Calculated properties

CrB-type ScSi [Cmcm] (under 4 GPa) was studied in vdW-DF, where its density of states within about 0.2 eV of the Fermi level equals 0.528 states/eV per atom and its mean Fermi velocity equals 4.177 10⁵ m/s.

Ta3NbFe4Co4Ga4 [P-43m] (under 6 GPa) was studied in r²SCAN, where its theoretical band gap equals 0.00 eV.

Within PET-OMat-S (machine-learned potential), MgGeP2 [Fdd2] is found to have a volume of 22.6 Å³/atom.

Ga4N2PAs [P3m1] (P3m1 atomic arrangement with 40% mixed pairs) was studied in optB88-vdW, where its density of states within about 0.4 eV of the Fermi level equals 0.085 states/eV per atom.

Within LDA, TiVCr2N4 [Pmmm] (under 6 GPa) is found to have a density of states within about 0.2 eV of the Fermi level of 0.605 states/eV per atom, a spin polarisation near the Fermi level of 3.84 % and a largest spin moment on one atom of 2.028 μB.

C18H4Cl4As4S4 [P-1] was studied in r2SCAN+D3(BJ)-ATM, where its theoretical band gap equals 0.93 eV.

Ni2Ge [P-62m] was studied in optB88-vdW, where its density of states within about 0.2 eV of the Fermi level equals 0.370 states/eV per atom.

Within GGA-PBEsol, MoCr5 [Cmmm] is found to have a volume of 11.9 Å³/atom.

Within GGA-PBEsol, V3Si5C8 [P3m1] (on the lattice of Nb3Si5C8) is found to have a density of states within about 0.4 eV of the Fermi level of 0.461 states/eV per atom and a largest spin moment on one atom of 0.493 μB.

Pb4S3 [R-3m] was studied in GGA-PBEsol, where its energy of formation equals -0.36 eV/atom.

MgZrPd [P-62m] was studied in r²SCAN, where its lowest optical phonon at the zone centre (negative if imaginary) equals 89.23 cm⁻¹.

Within r²SCAN, CaYLi2In2 [P-3m1] is found to have a theoretical band gap of 0.00 eV.

Ga2In2P3As [I-4m2] was studied in PET-OMAD-S (machine-learned potential), where its energy relative to the Cmm2 order equals 11.91 meV/atom.

SrMgPd2Zn [I-4m2] was studied in GGA-PBEsol, where its energy of formation equals -0.53 eV/atom.

CaCdC2O6 [R-3] was studied in MS1, where its mean electron mass equals 0.86 m_e.

Na2Bi2O2SSe [Cmm2] (P4mm order) was studied in SCAN+rVV10, where its theoretical band gap equals 1.12 eV.